DFT results

According to AM05, neutral interstitial Li in Li2MnF5 (C2/c) (calculated in a cell of 32 atoms) has a net spin moment of the cell of 0.961 μB and a largest spin moment on one atom of 4.470 μB.
At the B1WC level, InAl3P2As2 (P1) shows a calculated widest gap near the Fermi level of 1.787 eV and a calculated gap between filled and empty levels of 1.787 eV.
According to r2SCAN, In4SnTe5 (I4/mmm) has a lattice constant a of 4.435 Å, a lattice constant c of 31.22 Å, a density of 6.577 g/cm³, a mean distance to the nearest neighbour of 3.116 Å and a shortest distance between two atoms of 3.109 Å.
According to PET-OMat-S (machine-learned potential), MoWFe4Pt6 (I4/mmm) has a shear modulus (Hill average) of 101.8 GPa, a Young's modulus (Hill average) of 262.9 GPa, a highest zone-centre vibration of the computed cell of 239.0 cm⁻¹, an energy of mixing from MoFe2Pt3 and WFe2Pt3 in the P4/mmm structure of -1.213 meV/atom, a Poisson's ratio (Hill average) of 0.291 and a longitudinal speed of sound in a polycrystal of 4.656 km/s.
According to SOGGA, a neutral Ge vacancy (next to 5 Ge, 3 Mo and 2 Ti) in TiMoGe4 (C2/m) (36-atom host supercell, chemical potentials taken from the elemental phases) (remark: doubtful: it includes the strain energy of another functional's geometry) has a formation energy of 2.77 eV.
According to HSE06, the (100) surface of Co2Cu5 (C2/m) (8.2 Å film) (remark: doubtful: the cells may be in different spin or electronic states, so their differences needn't come from the stated change) has a density of states within about 0.2 eV of the Fermi level of 0.298 states/eV per atom, a spin polarisation near the Fermi level of -12.69 % and a largest spin moment on one atom of 2.040 μB.
According to B3PW91, Zn on the Bi site (6-fold site) in bismuth orthoniobate (BiNbO4) (P-1) (substitution level 1/4) (remark: doubtful) has a net spin moment of the cell of 0.499 μB and a largest spin moment on one atom of 0.120 μB.
At the HSE06 level, the (100) surface of Zr3Nb2N5 (C2/m) (18.4 Å film) shows a calculated band gap of 0.00 eV.
According to PBEsol, the Rh2AgGa2(1 0 0) surface (P4/mbm) (slab thickness = 7.1 Å) has a density of states within about 0.2 eV of the Fermi level of 0.530 states/eV per atom.
According to HSE06, a neutral Zr vacancy (site 2 of 2) in ScZr4Se8 (R-3m) (26-atom cell) has a density of states within about 0.4 eV of the Fermi level of 0.264 states/eV per atom.
According to r2SCAN, MgRuAs (P-62m) has a density of states within about 0.2 eV of the Fermi level of 0.380 states/eV per atom.
According to PBEsol, the WNi3Zn2(1 0 1) surface (P4/mmm) (slab thickness = 7.7 Å) has a surface energy of 2.48 J/m².
According to r2SCAN+D3(BJ)-ATM, a neutral Pd vacancy in MgLa2Pd2 (P4/mbm) (calculated in a cell of 30 atoms) has a density of states within about 0.4 eV of the Fermi level of 0.696 states/eV per atom.
According to MEAM (force field), FeCo2Ni2 (R-3m) has a shear modulus (Hill average) of 79.82 GPa, a Young's modulus (Hill average) of 210.9 GPa, an elastic constant C11 of 323.5 GPa, an elastic constant C12 of 143.5 GPa, an elastic constant C13 of 129.1 GPa and an elastic constant C33 of 320.4 GPa.
According to HSEsol, AgBC4N4 (P-43m) has a calculated widest gap near the Fermi level of 5.981 eV and a calculated gap between filled and empty levels of 5.981 eV.
At the HSE06 level, Si on the Ga site in gallium(II) oxide (GaO) (Immm) (substitution level 1/18) shows a calculated widest gap near the Fermi level of 3.052 eV and a calculated gap between filled and empty levels of 0.000 eV.